Simulation summary

GaTlCu₂Se₄ in I-4, no. 82
functional: PET-OMAD-S (machine-learned potential)
isotropic shear modulus μ (Hill approximation): 21.97 GPa
E_Hill: 58.79 GPa
highest Γ-point phonon frequency of the simulation cell: 222.8 cm^-1
enthalpy of mixing ΔH_mix from the I-42d end members CuGaSe₂ and CuTlSe₂: 6.869 meV/atom
Hill-averaged Poisson ratio: 0.338
speed of sound (longitudinal, polycrystalline): 3.744 km s⁻¹

Sn₆SiGe₅ in Cm, no. 8
functional: HSE
isotropic shear modulus μ (Hill approximation): 38.47 GPa
E_Hill: 93.77 GPa
highest Γ-point phonon frequency of the simulation cell: 374.4 cm^-1
enthalpy of mixing ΔH_mix from the Imm2 end members SnGe and SnSi: -0.714 meV/atom
Hill-averaged Poisson ratio: 0.219
empirically predicted hardness H_V: 5.809 GPa

BiAgF₄ in P4/mmm, no. 123
functional: PBEsol+D4
isotropic shear modulus μ (Hill approximation): 25.11 GPa
E_Hill: 68.42 GPa
elastic stiffness coefficient c11: 140.4 GPa
elastic stiffness coefficient c12: 72.17 GPa
elastic stiffness coefficient c13: 56.39 GPa

InAgAu in P4/nmm, no. 129
functional: PET-OMat-S (machine-learned potential)
isotropic shear modulus μ (Hill approximation): 7.72 GPa
E_Hill: 22.32 GPa
elastic stiffness coefficient c11: 65.98 GPa
elastic stiffness coefficient c12: 60.91 GPa
elastic stiffness coefficient c13: 63.47 GPa
elastic stiffness coefficient c33: 160.5 GPa